{"compound": "O vacancy in the vicinity of the a-InGaZnO₄/a-SiO₂ interface (model no. 2)", "system": "1.8 Å into the amorphous SiO2 from interface 1, total charge 0, reaction: Si-Si + a free H atom → Si• + H-Si, or a bridge of H", "method": "RPBE", "remark": "one path at one site in one model; may include a change elsewhere in the stack; not checked against measurements", "energy of the initial state relative to the neutral site alone and a free H atom [eV]": 0.38, "energy of the transition state relative to the neutral site alone and a free H atom [eV]": 0.45, "energy of the final state relative to the neutral site alone and a free H atom [eV]": -1.69}